First-principles data

[DD-PBE0 on r²SCAN geometries] added Sn atom in a-La2O3, charge +1, Fermi level at mid-gap, mean over cells' lowest sites (remark: not checked against measurements; a learned potential made the glass; charge or spin leaves the guest in some cells; the glass settled further in some cells; this method may prefer other sites): solution energy (against a free Sn atom) = -2.45 eV
[PBE0-D3(BJ)/SMD//B3LYP-D4] the aqueous cleavage of the Hf-O bond of Hf(OH)F2-OHf(OH)3 (a cluster model of HfO2) by H3PO4, 3 further explicit waters, etchant at 1 mol/L, a second alternative to the lowest path found, a path on which the metal first binds the new group (remark: this method missed its lab check; rough, as a constrained structure stands in for a saddle; the metal has fewer neighbors than in many solids, so may react far more easily than its film; the metal may hold too few waters; ωB97M-V's barriers on metals are below measured ones; forms with a further bridge, which can be much lower, were left out): Gibbs energy barrier at 25 °C (largest rise from the reactants or any minimum reached first) = 48.5 kJ/mol